Computed values

We ran HSE06 hybrid DFT on C on Si's site near the interface of nitrided SiO2 on the polar faces of 4H-SiC (5.8 Å into the 4H-SiC from interface 1, the Si face, (0001), of 4H-SiC against nitrided SiO2, at a site bonded to 4 C) (remark: one site in one model; this method missed its lab check) and found that its isotropic C-13 hyperfine coupling of the atom with the most spin (charge state +1) is 83.4 MHz.